First-principles data

formula & system & method & mean d(O-Ti) of the bonds to the surface [Å] & mean charge of a molecule's largest adsorbed fragment from Bader analysis [e] & change in the cell's dipole moment from the uninhibited surface (positive if its positive end points outward) [e Å] \\
\hline
bare TiN(100) & full inhibitor layer of methanesulfonic acid (bound by MeSO3H → CH3SO3* + ½ H2), 1.78 nm² cell, 5.6 molecules per nm² & r2SCAN+rVV10 & 2.04 & -0.70 & -1.26 \\